Benchmark for Sb2Te3 (R-3m)

### Lattice thermal conductivity at 300 K
| source | value | notes |
|---|---|---|
| Boltzmann equation in r²SCAN+rVV10 | 1.6 W/(m K) | calculated |
| Boltzmann equation in the hybrid HSE06+D3, by the Boltzmann equation in HSE06 | 2.04 W/(m K) | calculated |
| experiment | 1.63 W/(m K) | thermal conductivity, 300 K, p-type |
| experiment | 2.4 W/(m K) | thermal conductivity, tetradymite, 298 K |
| experiment | 2.5 W/(m K) | thermal conductivity, approximate value |
| experiment | 0.04 W/(cm K), or 4 W/(m K) | thermal conductivity, 300 K |

### Cohesive energy
| source | value | notes |
|---|---|---|
| r²SCAN+rVV10 | 2.58 eV/atom | calculated |
| experiment | 2.53 eV per atom | heats of formation |